Calculated properties

We ran HSE06 on ordered AuSb0.5As0.5 [No. 166] and found that its theoretical band-gap energy is 0.00 eV.
We ran r2SCAN on Sr2Ru2As2N [C2/m] and found that its mean atomic volume is 19.8 A^3/atom.
When V6FeAl [Amm2] is calculated with r2SCAN, the formation enthalpy is -0.10 eV/atom.
When La3Ru2Ge4 [No. 12] is calculated with r2SCAN, the g(E_F) is 0.54 per eV per atom.
We ran r2SCAN on Nb3Rh [Fm-3m] and found that its Im ε_inter at ħω = 3 eV is 20 and its Im ε_inter at ħω = 5 eV is 14.
When RaPb(SO4)2 [Pmc21] is calculated with r2SCAN shifted to the HSE06 gap, the n_a(589 nm) is 1.79, the index of refraction along b at a wavelength of 589 nm is 1.80 and the n_c(589 nm) is 1.80.
When the 99Ru Mössbauer effect in Ca3Ru2Ge7 [No. 65] is calculated with r2SCAN, the isomer shift (IS) at the Ru site relative to Ru metal is -0.30 mm/s, the Ru quadrupole interaction eQV_zz is -0.32 mm/s, the EFG tensor eigenvalue V_zz for Ru is -4.13 ×10²¹ V/m² and the Ru-site field-gradient asymmetry parameter is 0.27.
When LaAuZnP2 [No. 156] is calculated with r2SCAN, the first-neighbor distance r(Au–P) is 2.48 Å, the first-neighbor distance r(Zn–P) is 2.49 Å and the first-neighbor distance r(La–P) is 2.98 Å.
When Y2CoAs [No. 38] is calculated with r2SCAN, the first-neighbor distance r(Co–As) is 2.63 Å, the first-neighbor distance r(Y–Co) is 2.91 Å and the first-neighbor distance r(Y–As) is 2.94 Å.
We ran r2SCAN on CrRh2Zn [No. 225] and found that its Im ε_inter at ħω = 3 eV is 18 and its Im ε_inter at ħω = 5 eV is 7.1.
We ran r2SCAN on SmRu3B2 [No. 191] and found that its product of resistivity and electron mean free path along the least favourable axis is 12.6 ×10⁻¹⁶ Ω m².
When CaLaRh2 [P4/mmm] is calculated with r2SCAN, the product of resistivity and electron mean free path along the least favourable axis is 25.7 ×10⁻¹⁶ Ω m².
When Ba2Au3Ga4Bi [P-4m2] is calculated with r2SCAN, the lightness (L*) is 80, the redness (a*) is 1, the CIELAB b* is 2 and the C*_ab is 2.
We ran r2SCAN on K2Rh2NpS6 [No. 12] and found that its net magnetic moment μ is 0.00 μB per atom.
When KNa2Ag2Br5 [C2/m] is calculated with r2SCAN+rVV10 shifted to the HSE06 gap, the index of refraction at 7° to the a-axis for a wavelength of 589 nm is 1.88, the index of refraction along b at a wavelength of 589 nm is 1.91 and the refractive index at 589 nm approximately along c* is 1.91.
When Ca3Fe2Ge4 [No. 12] is calculated with r2SCAN, the Ca-3d N(E_F) per eV per Ca atom is 0.20, the Fe-3d N(E_F) per eV per Fe atom is 0.61, the Ge-4s N(E_F) per eV per Ge atom is 0.031 and the Ge-4p N(E_F) per eV per Ge atom is 0.22.
When TaNb2Rh3 [No. 123] is calculated with r2SCAN, the mean atomic volume is 15.6 A^3/atom.
When Y2Ni7Al12 [No. 174] is calculated with r2SCAN, the unscreened Drude plasma energy is 3.31 eV, the minimum Drude plasma frequency over polarization directions is 2.08 eV, the lowest plasmon energy is 16.39 eV, the absorptance averaged over the solar spectrum in the opaque limit is 42 %, the visible light transmission (VLT) through a 10 nm film is 25 % and the hyperbolic bandwidth is 0.00 eV.
We ran r2SCAN on Sr3Ag2Zn4 [No. 12] and found that its avg. Bader vol. (Sr) is 20.9 Å^3, its avg. Bader vol. (Ag) is 31.5 Å^3 and its avg. Bader vol. (Zn) is 26.4 Å^3.
We ran r2SCAN on MgAg2Zn4 [No. 8] and found that its Drude plasma energy ħΩ_p is 6.35 eV, its Fermi velocity v_F (rms) is 10.1 ×10⁵ m/s, its ρλ is 13.1 ×10⁻¹⁶ Ω m², its ω_p,min is 5.57 eV, its largest principal value of ω_p is 6.93 eV and its figure of merit ρλ along the optimal transport axis is 11.4 ×10⁻¹⁶ Ω m².
We ran r2SCAN on PaFe3B [No. 221] and found that its average Bader charge of Pa is 1.27 e, its average Bader charge of Fe is -0.14 e and its average Bader charge of B is -0.85 e.
When LiCuF2 [No. 166] is calculated with r2SCAN, the in-plane (ab) electron effective mass is 3.6 m_0 and the effective mass of electrons along the crystallographic c axis is 0.73 m_0.
We ran r2SCAN on La2Pd2Si [Immm] and found that its product of resistivity and electron mean free path along the least favourable axis is 40.8 ×10⁻¹⁶ Ω m².
We ran r2SCAN on Ti2ReOs [Fm-3m] and found that its Drude plasma energy ħΩ_p is 6.50 eV, its Fermi velocity v_F (rms) is 5.98 ×10⁵ m/s and its ρλ is 7.70 ×10⁻¹⁶ Ω m².
When Eu4Mg3H14 [No. 189] is calculated with r2SCAN, the mean atomic volume is 11.9 A^3/atom.
We ran r2SCAN on CrNiSb2 [P-3m1] and found that its second-order elastic constant C11 is 152 GPa, its second-order elastic constant C12 is 63.7 GPa, its second-order elastic constant C13 is 61.7 GPa, its second-order elastic constant C33 is 138 GPa, its second-order elastic constant C44 is 62.3 GPa and its second-order elastic constant C14 is -5.7 GPa.
We ran r2SCAN on Nb5IrPt4 [No. 123] and found that its lightness (L*) is 83, its redness (a*) is -1, its CIELAB b* is 5 and its C*_ab is 5.
We ran r2SCAN on EuY2TaO7 [No. 63] and found that its net magnetic moment μ is 0.55 μB per atom.
When Cu2ZnGa [No. 59] is calculated with r2SCAN, the second-order elastic constant C11 is 230 GPa, the second-order elastic constant C12 is 92.3 GPa, the second-order elastic constant C13 is 91.7 GPa, the second-order elastic constant C22 is 190 GPa, the second-order elastic constant C23 is 101 GPa and the second-order elastic constant C33 is 179 GPa.
We ran r2SCAN on BaNb2O3(AsO4)2 [No. 166] and found that its Ba 5p orbital occupancy per atom is 6.0, its band center ε_5p − E_VBM of occupied Ba states is -10.26 eV, its Nb 4d orbital occupancy per atom is 2.5, its band center ε_4d − E_VBM of occupied Nb states is -3.93 eV, its As 4s orbital occupancy per atom is 0.5 and its band center ε_4s − E_VBM of occupied As states is -8.49 eV.
When SrSn [Pnma] is calculated with r2SCAN, the mean imaginary part of the interband dielectric function from 800 to 2500 nm is 7.1.
When Ti2NbIr5 [Pbam] is calculated with r2SCAN, the first-neighbor distance r(Ti–Ir) is 2.60 Å and the first-neighbor distance r(Nb–Ir) is 2.67 Å.